At the DFT (r2SCAN) level, Pd6 Sb1 Zr1 (P4/mmm) shows a Sb 5p orbital occupancy per atom of 3.2 and an occupied Sb 5p band center relative to the Fermi level of -4.69 eV.

At the DFT (r2SCAN) level, calcium tellurite (P2_1/c) shows a Te 5s orbital occupancy per atom of 1.3, an occupied Te 5s band center relative to the valence band maximum of -7.94 eV, a Te 5p orbital occupancy per atom of 2.0, an occupied Te 5p band center relative to the valence band maximum of -3.84 eV, an O 2p orbital occupancy per atom of 5.1 and an occupied O 2p band center relative to the valence band maximum of -2.09 eV.

According to DFT (r2SCAN), Ag1 Al2 La2 (C2/m) has an Al 3p orbital occupancy per atom of 2.3 and an occupied Al 3p band center relative to the Fermi level of -1.65 eV.

At the DFT (r2SCAN) level, Lu3Cu3Ga8 (Immm) shows a Lu 5d orbital occupancy per atom of 2.3, an occupied Lu 5d band center relative to the Fermi level of -3.14 eV, a Lu 4f orbital occupancy per atom of 14, an occupied Lu 4f band center relative to the Fermi level of -5.43 eV, a Cu 3d orbital occupancy per atom of 9.7 and an occupied Cu 3d band center relative to the Fermi level of -3.76 eV.

According to DFT (r2SCAN), Ba3 Co1 N3 (P6_3/m) has a Ba 5p orbital occupancy per atom of 5.9, an occupied Ba 5p band center relative to the Fermi level of -13.22 eV, a Co 3d orbital occupancy per atom of 7.1, an occupied Co 3d band center relative to the Fermi level of -3.63 eV, a N 2p orbital occupancy per atom of 4.4 and an occupied N 2p band center relative to the Fermi level of -2.61 eV.

At the DFT (r2SCAN) level, Ag1 Ni1 Se2 (P6_3/mmc) shows an Ag 4d orbital occupancy per atom of 9.8, an occupied Ag 4d band center relative to the Fermi level of -4.15 eV, a Ni 3d orbital occupancy per atom of 8.6, an occupied Ni 3d band center relative to the Fermi level of -2.66 eV, a Se 4p orbital occupancy per atom of 4.6 and an occupied Se 4p band center relative to the Fermi level of -3.55 eV.

According to DFT (r2SCAN), Li2AcReN4 (Pmn21) has a N 2p orbital occupancy per atom of 4.1 and an occupied N 2p band center relative to the valence band maximum of -2.19 eV.

According to DFT (r2SCAN), Y2PtGa10 (I4/mmm) has an Y 4d orbital occupancy per atom of 2.0, an occupied Y 4d band center relative to the Fermi level of -2.96 eV, a Pt 5d orbital occupancy per atom of 8.9, an occupied Pt 5d band center relative to the Fermi level of -4.57 eV, a Ga 4s orbital occupancy per atom of 1.0 and an occupied Ga 4s band center relative to the Fermi level of -7.26 eV.

According to DFT (r2SCAN), YSc2AlO (P4/mmm) has an Y 4d orbital occupancy per atom of 2.2, an occupied Y 4d band center relative to the Fermi level of -2.35 eV, a Sc 3d orbital occupancy per atom of 1.8, an occupied Sc 3d band center relative to the Fermi level of -1.95 eV, an Al 3p orbital occupancy per atom of 2.6 and an occupied Al 3p band center relative to the Fermi level of -2.12 eV.

At the DFT (r2SCAN) level, Ba4 Ga5 Sn1 Sr1 (P-6m2) shows a Ba 5p orbital occupancy per atom of 5.9, an occupied Ba 5p band center relative to the Fermi level of -14.19 eV, a Ga 4s orbital occupancy per atom of 1.2, an occupied Ga 4s band center relative to the Fermi level of -5.88 eV, a Ga 4p orbital occupancy per atom of 2.6 and an occupied Ga 4p band center relative to the Fermi level of -2.38 eV.

According to DFT (r2SCAN), Ba2Cu2PuS5 (C2/m) has a Ba 5p orbital occupancy per atom of 6.0, an occupied Ba 5p band center relative to the valence band maximum of -12.82 eV, a Cu 3d orbital occupancy per atom of 9.7, an occupied Cu 3d band center relative to the valence band maximum of -2.09 eV, a Pu 6d orbital occupancy per atom of 2.5 and a Pu 5f orbital occupancy per atom of 5.1.

According to DFT (r2SCAN), Au1 Rh2 Zn3 (P4/mmm) has a Rh 4d orbital occupancy per atom of 8.8, an occupied Rh 4d band center relative to the Fermi level of -2.12 eV, an Au 5d orbital occupancy per atom of 9.8, an occupied Au 5d band center relative to the Fermi level of -5.11 eV, a Zn 3d orbital occupancy per atom of 10 and an occupied Zn 3d band center relative to the Fermi level of -7.14 eV.